YNbSe4 [P-6m2, no. 187] by PBE+D3(BJ) => heat of formation -0.90 eV/atom
VWO5 [Cc, no. 9] by DFT (PBE) => average volume per atom 11.4 Å^3/atom
Ni3Zn4 [C2/m, no. 12] by MACE-MPA-0 (machine-learned potential) => lowest Γ-point phonon frequency excluding acoustic modes (imaginary reported as negative) 60.72 1/cm
Hg3SSeTe [P3m1], +1.6% biaxial strain in the (0001) plane by revPBE => average volume per atom 32.8 Å^3/atom
Ti7C3N4 [R3m, no. 160], -1.5% (11-20) biaxial strain by DFT (r2SCAN) => average volume per atom 9.5 Å^3/atom
MgMnTe2 [P-4m2, no. 115] by r2SCANh => magnetic moment 0.00 μB per atom
InScO3 [R3c, no. 161] by DFT (r2SCAN) => heat of formation -2.81 eV/atom
sinoite (Si2N2O), -1.5% (010) biaxial strain by DFT (PBE) (remark: doubtful) => hole effective mass (harmonic mean over directions) 2.842 m0, total energy per atom referenced to zero strain 5.731 meV/atom
T-La2CuO4 [I4/mmm, no. 139], +1.2% (110) biaxial strain by PET-MAD-S 1.6 (machine-learned potential) => total energy per atom referenced to zero strain 2.902 meV/atom, mean in-plane stress σ_∥ (positive = tensile) 2.839 GPa
VMoN2 [P4/mmm], at 9 GPa by revTPSS => N(E) within ~0.2 eV of E_F 0.728 states/eV per atom, spin polarization near the Fermi level 14.21 %
Ga4Te [P-421c, no. 114] by DFT (PBEsol) => calculated VBM–CBM gap 0.00 eV
Ge5SSeTe3 [Cm, no. 8], uniaxial strain ε = +2% along [010] by DFT (PBE) => average electron effective mass 0.19 m0
VPtSSe3 [P3m1, no. 156], under +3% shear between [1-100] and [0001] by PBE+D3(BJ) => magnetic moment 0.21 μB per atom
CdZnSc4O8 [F-43m, no. 216], fixed CdZnIn4O8 cell by DFT (PBEsol) (remark: doubtful) => hole effective mass (harmonic mean over directions) 0.904 m0
K2TaNbO6 [Amm2, no. 38] by DFT (LDA) (remark: doubtful: it includes the strain energy of another functional's geometry) => heat of formation -2.98 eV/atom
Ga2AlP2N [P3m1, no. 156] by PET-OMat-S (machine-learned potential) => c44 46.87 GPa
CuGaO2 [Cmc21, no. 36], uniaxial strain ε = -0.8% along [001] by rev-vdW-DF2 => total energy per atom referenced to zero strain 0.221 meV/atom, σ (uniaxial, tension positive) -0.649 GPa
LiNiSnO4 [Imma, no. 74] by PBE+U => heat of formation -1.76 eV/atom
YGaInN3 [P3m1, no. 156] by MACE-MPA-0 (machine-learned potential) => lowest Γ-point phonon frequency excluding acoustic modes (imaginary reported as negative) 34.78 1/cm
HAuO2 [Pmn21, no. 31] by DFT (PBE) (remark: doubtful: the cell's symmetry or starting geometry may have kept it from a lower structure) => N(E) within ~0.2 eV of E_F 0.407 states/eV per atom
Cu2PBr [P-6m2, no. 187] by DFT (LDA) => N(E) within ~0.4 eV of E_F 0.355 states/eV per atom
Fe3Rh2Co3Ga2 [P4mm, no. 99] by MACE-MPA-0 (machine-learned potential) => average volume per atom 12.6 Å^3/atom
Pt3Zn3Sn2 [Pm, no. 6], +1.6% uniaxial deformation along [010], cell otherwise fixed by DFT (PBE) => average distance from each atom to its closest neighbor 2.601 Å, distance from tin to the closest atom in its first coordination shell 2.632 Å, maximum distance from Sn to its first-shell neighbors 3.136 Å
TiAl [P4/nmm, no. 129], uniaxial strain ε = -1% along [100] by DFT (r2SCAN) => lattice parameter c 8.194 Å, calculated density 3.825 g/cm^3, average distance from each atom to its closest neighbor 2.803 Å, distance from aluminum to the closest atom in its first coordination shell 2.803 Å, maximum distance from Al to its first-shell neighbors 2.840 Å, mean ε_trans 0.264 %; vs measured: unstrained TiAl (P4/mmm): density 3.91 g/cm³